First-principles data

r²SCAN run on BaCaCu in P4/nmm, no. 129 finished: density of states within about 0.2 eV of the Fermi level = 0.945 states/eV per atom, Drude plasma energy (mean over directions) = 3.587 eV, Drude plasma energy (in the basal plane) = 3.675 eV, Drude plasma energy (along c) = 3.404 eV, resistivity times mean free path, ρλ (mean over directions) = 17.90 10⁻¹⁶ Ω m², resistivity times mean free path, ρλ (in the basal plane) = 16.43 10⁻¹⁶ Ω m²
PBEsol run on RbKInF5 in Pmmm, no. 47 finished: electron effective mass = 0.64 electron masses
PBEsol run on InGaAl2Sb4 in P-4m2, no. 115 finished: elastic constant C13 = 38.14 GPa, elastic constant C33 = 74.83 GPa, elastic constant C44 = 33.88 GPa, Poisson's ratio (Hill average) = 0.275, Vickers hardness (empirical estimate) = 4.054 GPa, longitudinal speed of sound in a polycrystal = 4.174 km/s
HSE12s run on LiNbRhGa in F-43m, no. 216 finished: computed smallest direct gap = 1.446 eV
LDA run on Zr2VN3 in C2/m, no. 12 finished: density of states within about 0.4 eV of the Fermi level = 0.526 states/eV per atom, spin polarisation near the Fermi level = 23.74 %, largest spin moment on one atom = 1.125 μB
LDA run on CdGa2HfO6 in P-3m1, no. 164 (remark: doubtful: it includes the strain energy of another functional's geometry) finished: formation energy = -2.4 eV per atom
AM05 run on TiMo3CN3 in P3m1 (remark: doubtful: the average over energy may be far from the value at the Fermi level itself, and can even change the other way) finished: density of states within about 0.2 eV of the Fermi level = 0.420 states/eV per atom
evGW@r²SCAN run on 3C-AlN, +1.5% uniaxial strain parallel to [001] finished: computed band gap = 5.5 eV; vs experimental value: unstrained AlN (zincblende, F-43m): band gap 5.34 eV
SCAN+rVV10 run on Ti3Ag5 in Amm2 finished: density of states within about 0.4 eV of the Fermi level = 0.676 states/eV per atom, spin polarisation near the Fermi level = 10.78 %, largest spin moment on one atom = 1.082 μB, energy of mixing from Ti and Ag in the P63/mmc structure = 38.41 meV/atom
LDA run on ScInSe2 in R-3m finished: computed band gap = 0.0 eV
PBEsol run on CdSnSSe in P-6m2, no. 187 finished: lowest optical phonon at the zone centre (negative if imaginary) = 34.08 cm⁻¹
r²SCAN run on GaAl2P2Sb in Imm2, no. 44 finished: longitudinal speed of sound in a polycrystal = 6.066 km/s, transverse speed of sound in a polycrystal = 3.493 km/s, elastic Debye temperature = 405.6 K
MS-PBEl run on V2TiSiC4 in P3m1, no. 156, +0.75% uniaxial strain parallel to [0001] finished: volume = 12 Å³ per atom
PBEsol run on Au2AgZn in P4/mmm, no. 123 finished: lowest optical phonon at the zone centre (negative if imaginary) = 67.31 cm⁻¹, resistivity from phonons at 300 K (in the basal plane) = 4.516 μΩ cm, resistivity from phonons at 300 K (along c) = 5.442 μΩ cm, electron-phonon coupling constant λ = 0.294, electrons' mean free path at 300 K = 19.50 nm
r²SCAN run on stannite Cu2ZnGeSe4 in I-42m, no. 121, uniaxial ε_[100] = -3.6%, ε_⊥ = 0 finished: mean distance to the nearest neighbour = 2.376 Å, shortest distance from Se to its first shell of neighbours = 2.363 Å, longest distance from Se to its first shell of neighbours = 2.442 Å
PET-OMAD-S (machine-learned potential) run on Y4N2Br5Cl in Cm, no. 8 finished: volume = 25 Å³ per atom
PBEsol run on K2MgH3F in Immm, no. 71 finished: hole mass (harmonic mean over directions) = 1.624 m_e, shear modulus (Hill average) = 19.73 GPa, Young's modulus (Hill average) = 48.02 GPa, Poisson's ratio (Hill average) = 0.217, longitudinal speed of sound in a polycrystal = 5.326 km/s
PBEsol run on TaNiCuSi2 in I-4m2, no. 119 finished: density of states within about 0.2 eV of the Fermi level = 0.215 states/eV per atom, shear modulus (Hill average) = 74.35 GPa, Young's modulus (Hill average) = 198.8 GPa, elastic constant C11 = 261.4 GPa, elastic constant C12 = 185.0 GPa, elastic constant C13 = 160.1 GPa
PBEsol run on In in I4/mmm, no. 139 finished: elastic Debye temperature = 117.2 K; vs experimental value: Debye temperature 108 K (tetragonal, 0 K, calorimetric)
r²SCAN run on SrPdGe3 in I4mm, no. 107, at 5 gigapascals finished: volume = 20 Å³ per atom
PET-MAD-S 1.6 (machine-learned potential) run on Cu2Al2TeSeS2 in P1, no. 1 finished: formation energy = -0.8 eV per atom
HSE06 run on Sr2CaBN3 in P4/mmm, no. 123 (remark: doubtful: it includes the strain energy of another functional's geometry) finished: formation energy = -1.0 eV per atom
BEEF-vdW run on Zr5NbAu2 in P-4m2, no. 115 finished: density of states within about 0.2 eV of the Fermi level = 0.977 states/eV per atom
PBEsol run on pirquitasite (Ag2ZnSnS4) in I-4, no. 82 (remark: without LO-TO splitting) finished: highest zone-center phonon = 333 cm⁻¹
r²SCAN run on La6Sb3SeS2 in C2/m, no. 12 finished: computed band gap = 0.0 eV
PBEsol run on Ca2Al7GaO14 in P1 finished: volume = 13 Å³ per atom
r²SCAN run on L12 TiAl3, -0.5% uniaxial strain parallel to [110] finished: lowest optical phonon at the zone centre (negative if imaginary) = 271.4 cm⁻¹
BEEF-vdW run on Pb2Fe2OS2F2 in I4/mmm, no. 139, -1% equibiaxial strain in (001) finished: magnetic moment = 0.9 μB per atom
rVV10 run on Fe2Ta2TeSe5 in Pm, no. 6 (remark: not the ground state) finished: magnetic moment = 0.3 μB per atom
HSE12 run on Al8NP7 in P-4m2, no. 115 finished: computed smallest direct gap = 1.969 eV
r²SCAN run on Ra2TeF2 in I4/mmm, no. 139 finished: volume = 29 Å³ per atom
r²SCAN run on Cu2CdSiTeS3 in Cm finished: hole mass (harmonic mean over directions) = 0.803 m_e, highest zone-centre vibration of the computed cell = 482.2 cm⁻¹, energy of mixing from Cu2CdSiS4 and Cu2CdSiTe4 in the I-42m structure = 36.43 meV/atom